DFT results

LaFePtSi$_{2}$ (space group I-4m2) / DFT (PBE) / DOS within ~0.2 eV of E$_{F}$: 0.558 states/eV per atom
ScBC (space group P6$_{3}$/mmc) / DFT (r2SCAN) / DOS within ~0.2 eV of E$_{F}$: 0.118 states/eV per atom
YIn3, (111) film, about 10 Å thick / WC (remark: doubtful) / DOS within ~0.2 eV of E$_{F}$: 0.471 states/eV per atom
ordered Sn$_{0.25}$Si$_{0.75}$ (space group Pmma) / DFT (r2SCAN) / DOS within ~0.2 eV of E$_{F}$: 0.122 states/eV per atom
α-elemental gallium(010) surface, 15.3 Å thick film / DFT-LDA / DOS within ~0.2 eV of E$_{F}$: 0.548 states/eV per atom
HfTiSi2 (space group P21/m), (110) surface, 15.1 Å film / DFT (PBE) / DOS within ~0.2 eV of E$_{F}$: 0.577 states/eV per atom
PtPd$_{2}$Ni$_{3}$Si$_{3}$(010) surface (space group Amm2), 15.7 Å thick film / DFT (PBEsol) / DOS within ~0.2 eV of E$_{F}$: 0.297 states/eV per atom
SnCuO$_{2}$ (space group P4mm), nanosheet, 2 ML / DFT-LDA (remark: doubtful) / DOS within ~0.2 eV of E$_{F}$: 0.331 states/eV per atom
TiTaNbC3 (space group I4mm) / r2SCAN+rVV10 / DOS within ~0.2 eV of E$_{F}$: 0.315 states/eV per atom
RuIr(110) surface (space group P4/mmm), 9.6 Å thick film / DFT-LDA / DOS within ~0.2 eV of E$_{F}$: 1.320 states/eV per atom
NbW$_{2}$S$_{3}$Se$_{3}$ (space group Cm), nanosheet, 2 ML / PBE+D3(BJ) / DOS within ~0.2 eV of E$_{F}$: 0.408 states/eV per atom
AgCu (space group C2/m), (001) surface, 8.6 Å film / DFT (PBEsol) / DOS within ~0.2 eV of E$_{F}$: 0.312 states/eV per atom
L12 CuAu$_{3}$(111) surface, 6.9 Å thick film / DFT (PBE) (remark: doubtful) / DOS within ~0.2 eV of E$_{F}$: 0.416 states/eV per atom
PdNiGe$_{2}$(010) surface (space group Pmc2$_{1}$), 18.0 Å thick film / DFT (PBE) / DOS within ~0.2 eV of E$_{F}$: 0.426 states/eV per atom
TaN (space group P-62m), (10-10) surface, 15.0 Å film / DFT (PBEsol) / DOS within ~0.2 eV of E$_{F}$: 0.361 states/eV per atom
LiPdGa2 (space group Fm-3m), (110) surface, 8.8 Å film / DFT (PBE) / DOS within ~0.2 eV of E$_{F}$: 0.361 states/eV per atom
fluorite-type LuH2 (space group Fm-3m), (111) surface, 14.5 Å film / revPBE+D3(BJ) / DOS within ~0.2 eV of E$_{F}$: 0.160 states/eV per atom
niobium(IV) carbide (NbC), (001) thin film, thickness ≈ 11 Å, Hf substituted for the outermost Nb / WC / DOS within ~0.2 eV of E$_{F}$: 0.317 states/eV per atom
Sr2VO4, (001) film, about 13 Å thick, with Ca for the outermost Sr / DFT (r2SCAN) / DOS within ~0.2 eV of E$_{F}$: 0.411 states/eV per atom / spin polarization near E$_{F}$: 92.82 % / largest local magnetic moment (spin contribution): 0.749 μB
Ni$_{3}$In$_{2}$Sb$_{2}$ (space group C2/m) / DFT (PBE) / DOS within ~0.2 eV of E$_{F}$: 0.492 states/eV per atom
hcp iridium / RPBE / DOS within ~0.2 eV of E$_{F}$: 1.221 states/eV per atom / mean Fermi speed: 5.127 10⁵ m/s
VCoSi(100) surface (space group Pnma), 8.8 Å thick film / MS2 / DOS within ~0.2 eV of E$_{F}$: 0.637 states/eV per atom
TiSbSe$_{2}$Te$_{2}$ (space group Pm) / PBE+D3(BJ) / DOS within ~0.2 eV of E$_{F}$: 0.377 states/eV per atom
nickel monosilicide (NiSi), (100) thin film, slab thickness of about 10 Å / revPBE / DOS within ~0.2 eV of E$_{F}$: 0.409 states/eV per atom
Ta$_{2}$NbWMo$_{2}$(010) surface (space group Cmm2), 4.6 Å thick film / r2SCAN+D3(BJ) / DOS within ~0.2 eV of E$_{F}$: 1.177 states/eV per atom
IrCo (space group C2/m) / RPBE / DOS within ~0.2 eV of E$_{F}$: 1.266 states/eV per atom / mean Fermi speed: 3.559 10⁵ m/s / spin polarization near E$_{F}$: -12.12 % / largest local magnetic moment (spin contribution): 1.117 μB
FeNiTe$_{2}$ (space group P-3m1) / DFT (PBE) / DOS within ~0.2 eV of E$_{F}$: 0.935 states/eV per atom / mean Fermi speed: 3.037 10⁵ m/s
tetragonal CuZr$_{2}$(110) surface, 6.8 Å thick film / DFT (PBEsol) / DOS within ~0.2 eV of E$_{F}$: 1.360 states/eV per atom
MoSi2-type Hf$_{2}$Cu(100) surface, 6.3 Å thick film / DFT (r2SCAN) / DOS within ~0.2 eV of E$_{F}$: 0.998 states/eV per atom
NaCl-type yttrium monobismuthide(110) surface, 6.6 Å thick film / WC / DOS within ~0.2 eV of E$_{F}$: 0.493 states/eV per atom
Mo$_{6}$C$_{5}$(110) surface (space group C2/m), 13.3 Å thick film / DFT (r2SCAN) / DOS within ~0.2 eV of E$_{F}$: 0.551 states/eV per atom
LiFe$_{6}$Ge$_{4}$(0001) surface (space group R-3m), 6.4 Å thick film / DFT-LDA / DOS within ~0.2 eV of E$_{F}$: 0.876 states/eV per atom / spin polarization near E$_{F}$: -40.38 % / largest local magnetic moment (spin contribution): 1.731 μB